Within r2SCAN, YSc3S4 [Pm-3m] is found to have a ρ_calc of 3.902 g/cm³, a mean nearest-neighbor separation of 2.656 Å, a cell parameter a of 5.311 Å, an average distance from Sc to its 6 nearest neighbors of 2.656 Å and an average distance from Y to its 6 nearest neighbors of 2.656 Å. BaSb2As2O11 [R-3m] was studied in r2SCAN (remark: without LO-TO splitting), where its highest Γ-point phonon frequency equals 1061 cm⁻¹. TaTiWMo [F-43m] was studied in r2SCAN, where its theoretical VBM–CBM gap equals 0.0 eV. CsKNa2C4 [Pmm2] was studied in r2SCAN, where its static dielectric constant κ equals 8. Within PBEsol, LaGdCo6B4 [P6/mmm] is found to have a B_0 of 215 GPa. cubic perovskite CaNbO3 was studied in HSE06 (remark: without LO-TO splitting), where its highest Γ-point phonon frequency equals 659 cm⁻¹. Within r2SCAN0, Pb3ZnSTe3 [R3m] is found to have a theoretical VBM–CBM gap of 2.2 eV. Within r2SCAN, K2CdGeSe4 [I-4] is found to have a m_h* (harmonic average over directions) of 0.737 mₑ. RbLiBr2 [Immm] (pressure: 6 GPa) was studied in r2SCAN (remark: without LO-TO splitting), where its highest Γ-point phonon frequency equals 468 cm⁻¹. Within HISS, MgHgS2 [P3m1] is found to have a V/N of 24 Å³/atom. CaZnSiTe4 [I-4] was studied in LAK (remark: doubtful), where its m_h* (harmonic average over directions) equals 0.871 mₑ. Within r2SCAN+D3(BJ), SrBi2SnO6 [R3] (at 4 GPa) is found to have a lowest q = 0 optical phonon frequency ν_opt (minus sign if imaginary) of 84.68 cm⁻¹, an average high-frequency dielectric constant of 5.239, a mean long-wavelength refractive index of 2.289 and an extraordinary minus ordinary refractive index of -0.090. Measurements on BaTa2O6 (tetragonal, P4/mbm) find a band gap of 3.8 eV. Within HSE06, barium metatantalate [P-31m] is found to have a theoretical E_g^dir of 6.125 eV. Within PBEsol, WMoPt4 [P4/mmm] (+2.4% [001] uniaxial strain) is found to have a mean density of states in a window of roughly ±0.2 eV centred on E_F of 0.669 states/eV per atom and a tension-positive uniaxial stress of 7.580 GPa. Within PET-OMat-S (machine-learned potential), Y3Sc2AlN6 [P3m1] is found to have a Hill-averaged shear modulus G_H of 108.4 GPa, a Hill-averaged Young's modulus of 269.3 GPa, an elastic tensor component C11 of 322.0 GPa, an elastic tensor component C12 of 119.0 GPa, an elastic tensor component C13 of 78.56 GPa and an elastic tensor component C33 of 371.2 GPa. HfNbSiN [R3m] was studied in MACE-MPA-0 (machine-learned potential), where its elastic tensor component C44 equals 62.69 GPa, its polycrystalline Poisson's ratio ν (Hill average) equals 0.352, its aggregate compressional wave velocity V_P equals 4.998 km/s, its aggregate shear-wave velocity V_S equals 2.386 km/s and its elastic-constant Debye temperature T_D equals 328.0 K. Within MS-PBEl, Ta4Cr3 [I4/mmm] (in the unit cell of Ta4Mo3) is found to have a mean density of states in a window of roughly ±0.2 eV centred on E_F of 1.358 states/eV per atom. Te2Se [P6_3mc] was studied in r2SCAN+D3(BJ), where its lowest q = 0 optical phonon frequency ν_opt (minus sign if imaginary) equals 20.09 cm⁻¹. Within PBEsol, VNi5 [P4/mmm] is found to have a net magnetic moment μ of 0.3 Bohr magnetons per atom. Ga5AlPN5 [P3m1] was studied in LDA (remark: doubtful: it includes the strain energy of another functional's geometry), where its ΔE_f equals -0.7 eV/atom. Within rVV10, ZrWS4 [P-6m2] is found to have a lowest q = 0 optical phonon frequency ν_opt (minus sign if imaginary) of 26.87 cm⁻¹. Within PET-OMat-S+D3(BJ) (machine-learned potential), LiTiRuSb [F-43m] is found to have a lowest q = 0 optical phonon frequency ν_opt (minus sign if imaginary) of 205.9 cm⁻¹. Within PBEsol, SrLuAgSe3 [C2/m] is found to have a ΔE_f of -1.5 eV/atom. Within PBEsol, Mg2Hg4Se3S3 [P1] is found to have an aggregate shear-wave velocity V_S of 1.541 km/s and an elastic-constant Debye temperature T_D of 174.6 K.